Calculated properties

## silanol-terminated SiO2(101) in the α-cristobalite structure, α_OH = 4.9 OH/nm² (single silanols only), reaction O-Zr(NEtMe)3* + O3 → O-Zr(NEtMe)2(NMeCHMe-OOOH)* (oxidant's insertion; following O-H* + Zr(NEtMe)4 → O-Zr(NEtMe)3* + HNEtMe; the grafted Zr is bonded to one O and one OH of the surface), 1.63 nm² cell
r²SCAN+rVV10 results
remark: not checked against measurements; a higher saddle may lie on the way; a spin crossing wasn't calculated; one determinant describes ozone poorly
apparent activation energy (TS relative to the separated reactants): -1.23 eV
reverse barrier height with respect to an intermediate: 1.41 eV